DFT results

## Ti6C5 (C2/m, No. 12)
DFT (r2SCAN) results
bulk modulus: 215 GPa

## CuGe3SbSe5 (P3m1, No. 156)
hybrid DFT (HSE06) results
formation energy: -0.17 eV per atom

## Cs3Rb6Tl3Re12Te29Se (R3, No. 146)
r2SCAN+rVV10 results
shear modulus: 10 GPa
Young's modulus: 25 GPa

## Rb2CaSn (P63/mmc, No. 194)
HSE06+D3 results
density: 3.27 g/cm³
energy above competing phases: 131 meV/atom